(101) surface of α-cristobalite SiO2 with a single-silanol density of 4.9 nm⁻², C atom (in C6H18N3O3Sn; bonded to 2 H, N and O) of the adsorbed product of the step O-Sn(NMe2)3* + O3 → O-Sn(NMe2)2(NMeCH2-OOOH)* (earlier: Sn(NMe2)4 binds at O-H and loses NMe2 as HNMe2), θ = 0.61 nm⁻² / PBEsol ΔSCF on r2SCAN+rVV10 geometries (remark: its lab check passed, but had no case like this; the product may have lower forms) / C 1s XPS binding energy referred to the vacuum level of the surface before adsorption and calibrated to a single measured peak 293.03 eV